| Crystal | Symmetry | Functional | Mixing enthalpy with respect to Pmm2 In<sub>2</sub>AlBSb<sub>4</sub> and Pmm2 In<sub>2</sub>AlBAs<sub>4</sub> [meV/atom] |
|---|---|---|---|
| orthorhombic In<sub>4</sub>Al<sub>2</sub>B<sub>2</sub>SbAs<sub>7</sub> | No. 38 | PBEsol | -8.111 |